## LiScIrP (lithium scandium iridium phosphide) in F-43m, No. 216
r²SCAN results
hole effective mass m_h* harmonically averaged over directions: 0.260 m_e

## Pb2HgS3 (lead mercury sulfide) in C2/m, No. 12
r²SCAN results
remark: doubtful
hole effective mass m_h* harmonically averaged over directions: 0.394 m_e